First-principles data

Q: What does r2SCAN give for Cr7 Ga3 in C2/m, #12 (+4.5% uniaxial strain along [010], other dimensions held) (remark: doubtful)?
A: The D(E) averaged from about 0.2 eV below to about 0.2 eV above EF is 0.400 states/eV per atom, the DOS spin polarization near EF is -7.88 %, the largest single-site spin moment (m_max) is 3.359 μB and the σ (uniaxial, tension positive) is 6.896 GPa.

Task: estimate the PBEsol result for Ga5 Ni2 Sr1 in Immm, #71.
Answer: compression modulus 82 GPa

Task: estimate the HSE06 result for B3 Ga4 Sb7 in R3, #146.
Answer: theoretical E_gap 1.10 eV

Task: estimate the MACE-MPA-0 (machine-learned potential) result for C2 Cu1 Ga1 Mn4 in P-6m2, #187.
Answer: Hill-averaged shear modulus GH 76.72 GPa, polycrystalline Young's modulus (Hill) 191.2 GPa, C11 246.0 GPa, C12 78.00 GPa, C13 72.29 GPa and C33 200.4 GPa

Task: estimate the r2SCAN result for tetragonal InTe in I4/mcm, #140 (+2.4% uniaxial strain along [001]).
Answer: lattice parameter along the a axis 8.547 Å, c-axis lattice parameter 7.384 Å, calculated density 5.970 g/cc, average nearest-neighbour interatomic distance 3.042 Å, distance from tellurium to the closest atom in its first coordination shell 2.841 Å and first-shell Te bond distance (max.) 2.841 Å
In experiments on unstrained InTe (TlSe type, I4/mcm), a = 8.44, c = 7.13 Å. In experiments on unstrained InTe (tetragonal, I4/mcm), the density is 6.29 g/cm³.

Q: What does GLLB-SC give for Ga1 In3 P4 in Amm2, #38 (+0.75% biaxial strain in the (001) plane)?
A: The average electron effective mass is 0.09 m_e.

Task: estimate the r2SCAN+rVV10+SOC result for Ca1 Ge1 Pd1 Si2 in I4mm, #107 (on the lattice of CaPdGa2Ge).
Answer: D(E) averaged from about 0.2 eV below to about 0.2 eV above EF 0.204 states/eV per atom

Q: What does HSE06+D3 give for WSSe in P3m1?
A: The average electron effective mass is 0.37 m_e.

Task: estimate the HSE06+D3 result for Bi1 Br1 Po1 in P3m1, #156 (+1% uniaxial strain along [11-20]).
Answer: theoretical E_gap 1.22 eV

Q: What does PBEsol give for Fe2 Ni3 Pd3 in Pmmm, #47 (remark: without LO-TO splitting)?
A: The highest Γ-point phonon frequency is 255 cm^-1.

Q: What does optB88-vdW give for C1 Tl1 Y3 in Pm-3m, #221 (on the lattice of Sc3TlC)?
A: The D(E) averaged from about 0.2 eV below to about 0.2 eV above EF is 0.241 states/eV per atom.

Q: What does r2SCAN give for Ga8 Sr1 Y1 in C2/m, #12 (remark: doubtful: it includes the strain energy of another functional's geometry)?
A: The enthalpy of formation is -0.44 eV atom⁻¹.

Task: estimate the PET-OMat-S+D3(BJ) (machine-learned potential) result for Ba2 Li4 S5 Se1 Sn2 Te2 in Cm, #8.
Answer: lowest ω_opt(Γ) (< 0 if imaginary) 38.81 cm^-1

Task: estimate the HSE06 result for Al2 La1 Li3 in P6/mmm, #191 (+1% uniaxial strain along [11-20], other dimensions held).
Answer: theoretical E_gap 0.00 eV

Q: What does r2SCAN+D3(BJ) give for CH4N2Se in P4/nmm, #129 (at 1 GPa)?
A: The mh* (harmonic average over directions) is 1.667 m_e.

Task: estimate the PBEsol+DMFT result for Cl6 Rh1 Zn1 in R-3, #148.
Answer: largest persistent d-electron local moment in the paramagnet 0.304 μB, largest unscreened (instantaneous) d-shell local moment 1.315 μB and mass enhancement m*/m 1.184

Task: estimate the r2SCAN+D3(BJ) result for C10H12Br2CuN4O2 in P-1, #2 (at 2 GPa).
Answer: net magnetization 0.03 μ_B/atom

Q: What does PBEsol+DMFT give for Co1 Pt1 Ta1 Zn1 in F-43m, #216 (remark: not the ground state)?
A: The theoretical E_gap is 0.00 eV.

Task: estimate the r2SCAN result for Al1 Co4 Ti5 in P4/mmm, #123 (remark: doubtful: it relaxed to a cell whose proportions differ from the given one's by over 8%).
Answer: cell volume per atom 13.9 Å³/atom

Task: estimate the HSE06 result for Ge2 H7 N1 S1 in Cc, #9.
Answer: average electron effective mass 0.59 m_e

Task: estimate the rSCAN result for Ga2 Se1 Te1 in P-6m2, #187 (remark: doubtful: it includes the strain energy of another functional's geometry).
Answer: enthalpy of formation -0.55 eV atom⁻¹

Task: estimate the HSE06+D3 result for C10H6O6 in C2/c, #15.
Answer: theoretical E_gap 3.49 eV

Q: What does PET-MAD-S 1.6 (machine-learned potential) give for Pb1 Se2 Zn1 in C2/m, #12 (remark: without LO-TO splitting)?
A: The highest Γ-point phonon frequency is 173 cm^-1.

Task: estimate the PET-OMat-S (machine-learned potential) result for Hf15Ru in Pm-3m.
Answer: cell volume per atom 21.8 Å³/atom